Calculations on the band of the antisymmetric C-H stretch of CH3 bonded to Si (4 modes per cell) at the reacting site after the step O-H* + SiMe2(NMe2)2 → O-SiMe2(NMe2)* + HNMe2 on α-cristobalite SiO₂(101) surface with 4.9 single silanol groups per nm² (1.6 nm² surface cell) with PBEsol (remark: such values missed their lab check in r2SCAN+rVV10; the product may have lower forms) yield an intensity-weighted harmonic frequency ΣI_iω_i/ΣI_i of 3039 cm-1.
Calculations on the gas-phase reaction Al(CH3CH(CH2)CH3)2Cl → AlCl + CH3CH(CH3)CH2CH2CH(CH3)CH3 with ωB97M(2)//PBE0-D3(BJ) (remark: not checked against measurements) yield a ΔH_298K of reaction of 85.3 kJ mol⁻¹.
Calculations on the gas-phase reaction Cu(hfac)(thf) → Cu(hfac) + THF (hfac: hexafluoroacetylacetonato, thf: tetrahydrofuran) with a collision-limit estimate on r2SCAN-D4//PBE0-D3(BJ) (remark: not checked against measurements) yield an upper bound on log10(k∞/s⁻¹) at 200 °C of 5.2, an upper bound on log10(k∞/s⁻¹) at 300 °C of 7.5 and an upper bound on log10(k∞/s⁻¹) at 400 °C of 9.1.
Calculations on the reaction SiF3N(CH3)2* → N(CH3)2* + SiF3* on Si-terminated MnP-type RhSi(011) (axes b < a < c) with RPBE//rev-vdW-DF2 yield a transition-state level on the energy profile, with the gas-phase reactant as zero of 0.59 eV.
Calculations on a recoiling O atom in MgO (Fm-3m) (bonded to 6 Mg, 184-atom cell at 0 K, kicked about 3° off [211], 33° from pointing at a bonded neighbour, on a line that passes 1.1 Å from the Mg atom 1.8 Å ahead, one trajectory after a recoil of 74 eV) with RPBE on r2SCAN geometries (remark: not checked against measurements; the pseudopotentials are a few % off in the closest collision) yield an excess potential energy ΔE_pot over the pristine lattice at the trajectory's highest-energy snapshot of 52.15 eV.
With DD-RSH-CAM, we obtain for Li on C's site in 4H-SiC (P63mc) (on the 2a site with 4 Si neighbours at a mean 1.89 Å) (remark: a charge may not be stable) a zero-phonon energy for electron capture at a centre of charge +2 of 1.75 eV, a Franck–Condon relaxation energy on electron trapping by the +2 charge state of 0.55 eV, an avg. phonon energy (e⁻ capture at q = +2) of 53 meV, a Huang–Rhys factor (lower bound) for electron capture in the +2 charge state of 10.5, a configuration-coordinate crossing-point barrier for electron capture by the +2 charge state of 0.65 eV and a luminescence peak if a centre of charge +2 captures an electron radiatively of 1.20 eV.
With r2SCAN+rVV10, we obtain for the ligand transfer F* + HCl → Cl* + HF, which hands Cl to a top In atom (originally bonded to 3 O and 3 F) on fluorine-terminated bixbyite-type In₂O₃(111) with a F surface density of 3.4 nm⁻² (1.78 nm² supercell) a zero-point energy correction to the activation barrier, relative to the adsorbed state of -0.01 eV, a zero-point correction to the apparent activation barrier, measured from the separated reactants of 0.04 eV, a zero-point correction to the adsorption energy before reaction of 0.04 eV and a change in zero-point energy from the separated reactants to the separated products of 0.05 eV.
With transition-state theory on optB88-vdW//r2SCAN+rVV10, we obtain for the reaction Ta(NtBu)(NMe2)3 → Ta(NtBu)(NMe2)2* + NMe2* (Ta(NtBu)(NMe2)3 = (tert-butylimido)tris(dimethylamido)tantalum) at a full inhibitor layer of (dimethylamino)trimethylsilane (bound by SiMe3(NMe2) → SiC5H14N* + ½ H2; 1.9 per nm²) on bare Ru(0001) (1.57 nm² cell, gas at 10 Pa) (remark: not checked against measurements; from a constrained structure, not a true saddle; the inhibitors move aside, over an unknown barrier; with estimated vibrations) a log10(k/s⁻¹) from the adsorbed state at 250 °C of -9.1.
Calculations on Cu on Al's site in Al3Nb (I4/mmm) (the 2b Al site, D022 structure) with r2SCAN + defect scattering theory (remark: not checked against measurements; only the initial slope, as a whole at.% may add far less; may not be converged with the cell's size) yield an isotropic average of the dilute-limit defect resistivity per at.% of 95.9 μΩ cm per at.%, a residual resistivity increase per at.% of defects along [100], dilute limit of 87.5 μΩ cm per at.% and a residual resistivity increase per at.% of defects along [001], dilute limit of 113 μΩ cm per at.%.
With r²SCAN, we obtain for an O vacancy holding one H in amorphous Ga-Zn oxide (Ga:Zn = 1:1) (H bound to a pair of Zn atoms at distances of 1.63 and 1.77 Å, q = -1, no O closer to H than the one at 2.60 Å) (remark: a learned potential made the glass; this method's wavenumbers just missed their lab check) a highest hydrogen mode frequency, harmonic of 1580 cm-1 and a net charge on H by Bader partitioning of -0.42 e.
With r2SCAN+rVV10, we obtain for a surface O atom (bonded to Hf, and to Hf of the adsorbate; level with the adsorbate-free surface's top heavy atom) beside the adsorbed product of the step O-H* + Hf(NMe2)4 → O-Hf(NMe2)3* + HNMe2 on a-HfO₂ (6.7 OH/nm²) (θ = 0.84 nm⁻²) (remark: one small patch, and a learned potential made the glass; the product may have lower forms) a r(O-Hf) of 2.03 Å and an O–Hf bond length to the adsorbate of 1.88 Å.
With optB88-vdW//rev-vdW-DF2, we obtain for Cl atom transfer from adsorbed SiClF to the Si-terminated NiSi₂(111) surface, leaving SiF* (remark: not checked against measurements) a ΔE of reaction with adsorbates at infinite separation of -0.08 eV.